Simulation summary

NH<sub>2</sub>* + O* → NH* + OH* on Si/Ti-terminated C54-type TiSi<sub>2</sub>(131) (a < b < c setting) / rev-vdW-DF2 (remark: a much lower path may exist) / N–H distance in the transition state, breaking bond: 1.34 Å / H-O separation at the saddle point for the nascent bond: 1.20 Å / ν<sub>imag</sub> of the transition state (magnitude, slab frozen): 1187 cm^-1 / transition-state net Bader charge of the adsorbate: -1.76 e / ΔE<sub>ZPE</sub>‡ for the forward reaction: -0.17 eV
decomposition of surface-bound CNH to surface-bound CN and hydrogen adatom on Pt(111) / rev-vdW-DF2 / N–H distance in the transition state, breaking bond: 1.48 Å / ν<sub>imag</sub> of the transition state (magnitude, slab frozen): 1127 cm^-1 / transition-state net Bader charge of the adsorbate: -0.27 e / ΔE<sub>ZPE</sub>‡ for the forward reaction: -0.15 eV
the reaction NH2* → NH* + H* on Si-terminated HfSi(210) (axes b < c < a) / rev-vdW-DF2 / N–H distance in the transition state, breaking bond: 1.39 Å / ν<sub>imag</sub> of the transition state (magnitude, slab frozen): 1289 cm^-1 / transition-state net Bader charge of the adsorbate: -1.20 e / ΔE<sub>ZPE</sub>‡ for the forward reaction: -0.17 eV
NH<sub>3</sub>(ads) → NH<sub>2</sub>(ads) + H(ads) on Ru(0001) with 1.3 nm⁻² of preadsorbed hexafluoroacetylacetonate, 1.59 nm² cell, hfac: hexafluoroacetylacetonate / rev-vdW-DF2 / N–H distance in the transition state, breaking bond: 1.63 Å / ν<sub>imag</sub> of the transition state (magnitude, slab frozen): 1092 cm^-1 / transition-state net Bader charge of the adsorbate: -0.17 e / ΔE<sub>ZPE</sub>‡ for the forward reaction: -0.27 eV
Ta(N(CH<sub>3</sub>)<sub>2</sub>)4(NH<sub>3</sub>)* → Ta(N(CH<sub>3</sub>)<sub>2</sub>)4(NH<sub>2</sub>)* + H* on ε-TaN(10-11) (N-terminated) / rev-vdW-DF2 / N–H distance in the transition state, breaking bond: 1.30 Å / ν<sub>imag</sub> of the transition state (magnitude, slab frozen): 1156 cm^-1 / transition-state net Bader charge of the adsorbate: -0.08 e / ΔE<sub>ZPE</sub>‡ for the forward reaction: -0.18 eV
surface reaction of acac ligands with adsorbed N<sub>2</sub>H<sub>4</sub> to adsorbed Hacac and NH<sub>2</sub>NH on Rh(100), Hacac: acetylacetone (enol), acac: acetylacetonate / rev-vdW-DF2 / N–H distance in the transition state, breaking bond: 1.59 Å / O-H separation at the saddle point for the nascent bond: 1.09 Å / ν<sub>imag</sub> of the transition state (magnitude, slab frozen): 563 cm^-1 / transition-state net Bader charge of the adsorbate: -0.65 e / ΔE<sub>ZPE</sub>‡ for the forward reaction: -0.11 eV